Computed values

* Mn$_{2}$O$_{9}$V$_{4}$ (space group C2/c): HSE calculated electronic band gap 0.0 eV
* C$_{4}$Fe$_{2}$Na$_{6}$O$_{16}$S (space group Fddd): r²SCAN+U hole effective mass along [001] 17 m₀, hole effective mass along the b axis 18 m₀
* Li2IrCuH6 (space group P-3m1): r²SCAN abs(C$_{Q}$) for Cu 56.0 MHz, highest nuclear quadrupole resonance frequency of copper 28.0 MHz, main component V$_{zz}$ of the EFG tensor at H 1.09 ×10²¹ V/m², EFG asymmetry (H) 0.21, abs(C$_{Q}$) for H 0.075 MHz, highest nuclear quadrupole resonance frequency of hydrogen 0.060 MHz
* Rb3AlBi2 (space group Ibam): r²SCAN+rVV10 nearest-neighbour Al–Bi distance 2.84 Å, nearest-neighbour Rb–Bi distance 3.62 Å
* Ca$_{2}$GdO$_{6}$Ru (space group Pc): r²SCAN average spin moment m$_{s}$ per Gd site including the moments it induces 7 μ_B, average spin moment m$_{s}$ per Ru site including the moments it induces 3 μ_B
* As$_{2}$BaSb$_{2}$Sr (space group Pm): r²SCAN+rVV10 main component V$_{zz}$ of the EFG tensor at Ba 1.54 ×10²¹ V/m², EFG asymmetry (Ba) 0.80, abs(C$_{Q}$) for Ba 8.81 MHz, highest nuclear quadrupole resonance frequency of barium 4.85 MHz, main component V$_{zz}$ of the EFG tensor at Sr -0.62 ×10²¹ V/m², EFG asymmetry (Sr) 0.97
* As$_{4}$Sc$_{8}$Se$_{3}$ (space group C2/m): r²SCAN average QTAIM charge of Sc 1.52 e, average QTAIM charge of As -1.87 e, average QTAIM charge of Se -1.56 e
* Ti4GeBi2 (space group I4/mcm): r²SCAN V/N 20 A^3/atom
* Cl$_{4}$I$_{2}$Tl$_{2}$Zr (space group C2/m): r²SCAN+rVV10 electron DOS mass m$_{de}$ 3.4 m₀, effective density of states in the conduction band at 300 K 1.6e+20 cm^-3, E$_{CB2}$ − E$_{CB1}$ 0.01 eV, m$_{h}$* 0.99 m₀, valence-band density-of-states effective mass 2.1 m₀, effective density of states in the valence band at 300 K 7.9e+19 cm^-3
* AgAsSb$_{2}$ (space group P4mm): r²SCAN interband part of Im ε(ω) at a photon energy of 0.5 eV 210, interband part of Im ε(ω) at a photon energy of 0.75 eV 125, interband part of Im ε(ω) at a photon energy of 1 eV 56, interband part of Im ε(ω) at a photon energy of 1.25 eV 33, interband part of Im ε(ω) at a photon energy of 1.5 eV 23, interband part of Im ε(ω) at a photon energy of 2 eV 20
* rubidium indium molybdate (RbInMo$_{2}$O$_{8}$) (space group P$\bar{3}$m1): HSE calculated electronic band gap 5.7 eV
* CuPd$_{9}$Ta$_{2}$ (space group P4/mmm): r²SCAN C11 293 GPa, C12 160 GPa, C13 161 GPa, C33 274 GPa, C44 109 GPa, C66 111 GPa